Simulation summary

TiAl, slab model of the (110) surface, thickness ≈ 8 Å, indexed as {100} in the underlying cubic cell by r²SCAN → workfunction 4.11 eV
AcN in P6_3mc, (10-10) slab, 14.7 Å thick film by r²SCAN → valence band maximum below the vacuum level 1.80 eV
TiPt3Si4 in Pm, substitutional gallium on the silicon site (site 1 of 4), sublattice concentration 1/16 by r²SCAN → substitutional energy -0.09 eV
MoP in P3m1, substitutional carbon on the phosphorus site, sublattice concentration 1/18 by MACE-MPA-0 (machine-learned potential) → substitutional energy 2.50 eV
zinc-blende GaP in F-43m, (110) slab, 3.8 Å thick film by r²SCAN (remark: doubtful: it includes the strain energy of another functional's geometry) → surface energy per unit area 0.71 J/m²; vs lab value: surface energy 1.5 J/m² (single crystal, (110) face, indentation bend fracture)
wurtzite AlAs in P63mc, neutral O interstitial, 36-atom cell by PBEsol → largest atomic shift in the host crystal 0.727 Å
MgZnO2 in P4/mmm, (110) surface, 6.4 Å film by HSE06@PBE → valence band maximum below the vacuum level 5.84 eV
ordered Hf0.75Zr0.25Se0.25S0.75Te in Cm by LDA → near-Fermi-level density of states (DOS, window half-width ≈ 0.4 eV) 0.220 states/eV per atom
Pb3SeTe2 in P-3m1, neutral lead vacancy (next to 3 Se and 3 Te), periodic cell with 24 atoms by PBE → calculated max. energy gap near E_F 0.674 eV, calculated ε(lowest unoccupied) − ε(highest occupied) 0.000 eV
BaTiO3 in Pm-3m, Sn substituting for Ti, 1 in 8 by LDA → substitutional energy 4.67 eV
PdNi3GeSi in P2_1/m, (010) slab, 3.8 Å thick film by LDA → surface energy per unit area 2.31 J/m²
PrSbTe in P4/nmm, (100) slab, 4.3 Å thick film by PBEsol → workfunction 4.86 eV
ordered Sn0.5Ge0.5O2 in Cmmm, neutral antisite tin on the germanium sublattice, periodic cell with 24 atoms by RPBE → calculated max. energy gap near E_F 0.840 eV, calculated ε(lowest unoccupied) − ε(highest occupied) 0.840 eV
ordered PbSe0.6Te0.4 in C2/m, (100) slab, 12.7 Å thick film by LDA → valence band maximum below the vacuum level 5.04 eV
TiV2W3N6 in Imm2 by PBE → E_f -0.85 eV per atom
ordered Sn0.125Si0.875 in Cmm2, (010) slab, H-passivated thin film, t = 9.5 Å by PBEsol → calculated minimum direct band gap 0.687 eV
GaAlNP in P3m1 by PBEsol → lattice constant a 3.500 Å, c 5.817 Å, density 3.812 g/cm3, mean nearest-neighbour distance 2.035 Å, shortest interatomic distance 1.887 Å
Ga2AlAsSb2 in Imm2, (010) surface, 8.5 Å film by revPBE → valence band maximum below the vacuum level 4.51 eV
GaAlNAs in P3m1, (11-20) slab, 7.0 Å thick film by LDA → valence band maximum below the vacuum level 5.02 eV
ordered Ge0.5Si0.5O2 in Cmmm, (100) slab, 6.1 Å thick film by r²SCAN → electron affinity 4.46 eV
ordered GeSe0.5S0.5 in Pmc2_1, two-dimensional (2D) nanosheet, 1L by rev-vdW-DF2 → cleavage energy 0.49 J/m²
ordered Ga0.2Al0.8P0.8As0.2 in R3m, (11-20) slab, 7.8 Å thick film by HSE06 → valence band maximum below the vacuum level 6.06 eV
AgIn2, slab model of the (101) surface, ca. 9 Å thick, outermost indium exchanged for gold by PBE → workfunction 3.90 eV
CuSe2 in Pnnm, (010) surface, 9.3 Å film by PBEsol → workfunction 5.19 eV
HfZrO4 in Pc, (010) surface, 15.1 Å film by PBE → electron affinity 3.52 eV
TiTaCN in R3m, neutral titanium vacancy, periodic cell with 28 atoms by PBE → average outward displacement of the defect's nearest neighbors 0.067 Å, largest atomic shift in the host crystal 0.136 Å
CuGaAl in F-43m, neutral copper vacancy, 24-atom supercell, referenced to the pure elements by r²SCAN → E_f 1.27 eV
CsGaS2-mC16, (001) slab, 8.3 Å thick film by MACE-MPA-0 (machine-learned potential) → surface energy per unit area 0.37 J/m²
ordered Mg0.125Zn0.125Hg0.75Se0.125S0.125Te0.75 in R3m by PBE (remark: doubtful: it includes the strain energy of another functional's geometry) → excess enthalpy over a mechanical mixture of R3m Zn2Hg6SeSTe6 and R3m Mg2Hg6SeSTe6 5.104 meV/atom
SnGe2 in Imm2, (010) surface, 6.4 Å film, hydrogen-capped by PBE → slab thickness between the outermost non-H nuclei 4.157 Å, d_min (non-H atoms only) 2.475 Å
NbSi3C4 in P3m1, neutral carbon vacancy (site 2 of 4), periodic cell with 32 atoms by GFN1-xTB (tight binding) → near-Fermi-level density of states (DOS, window half-width ≈ 0.4 eV) 0.579 states/eV per atom
nantokite (CuCl), (110) slab, 7.5 Å thick film by r²SCAN+D3(BJ) → electron affinity 3.43 eV